trigonal SrBePH (P3m1)
functional: hybrid DFT (HSE06)
frequency of the lowest Γ-point optical mode (negative values denote imaginary frequencies): 190.8 cm^-1

monoclinic Rb2NaRhI4Br2 (C2/m), pressurized to 4 GPa
functional: DFT-PBEsol
V/N: 29 Å^3/atom

tetragonal Ba2SbBr (P4/mmm)
functional: DFT-PBEsol
bulk elastic modulus: 28 GPa

trigonal Co2AlSi2 (P-3m1)
functional: hybrid DFT (HSE06)
remark: doubtful: it includes the strain energy of another functional's geometry
E_form: -0.4 eV per atom

rhombohedral Sc2InGaN4 (R-3m)
functional: DFT-PBEsol
E_form: -1.0 eV per atom

Mg2ZnS3 (P-3m1)
functional: PET-OMat-S (machine-learned potential)
E_form: -1.1 eV per atom

rhombohedral BiScF6 (R-3)
functional: hybrid DFT (HSE06)
computed band-gap energy: 6.9 eV

ThSi2-type YSi2, +3% strain applied along the [100] axis
functional: hybrid DFT (HSE06)
frequency of the lowest Γ-point optical mode (negative values denote imaginary frequencies): 101.2 cm^-1

orthorhombic SnO (Pmn21)
functional: hybrid DFT (HSE06)
computed band-gap energy: 2.1 eV
experimental value: SnO (P4/nmm): band gap 0.7 eV (indirect, approximate)

orthorhombic In3GaP2As2 (Amm2), [100], [010] shear strain component = +2.25%
functional: PET-MAD-S 1.6 (machine-learned potential)
frequency of the lowest Γ-point optical mode (negative values denote imaginary frequencies): 47.19 cm^-1

orthorhombic NaIn2I3 (Immm)
functional: hybrid DFT (HSE06)
computed band-gap energy: 2.2 eV

Ta5Mo (P-3m1)
functional: SevenNet-0 (machine-learned potential)
C44: 21.44 GPa
VRH Poisson's ratio: 0.455
longitudinal sound speed in the polycrystalline material: 3.835 km s⁻¹
v_t (polycrystal): 1.097 km s⁻¹
elastic-constant Debye temperature T_D: 142.7 K